First-principles data

[rev-vdW-DF2] GeBiSbTe4 [No. 160], isolated sheet, 2-layer stack: average distance from each atom to its closest neighbor = 3.024 Å, thickness between the outermost atoms = 24.74 Å, mean interlayer spacing ⟨d⟩ = 13.78 Å
[LAK] cubic Ag2O(111) [No. 224], 8.3 Å thick film: ionisation energy = 5.29 eV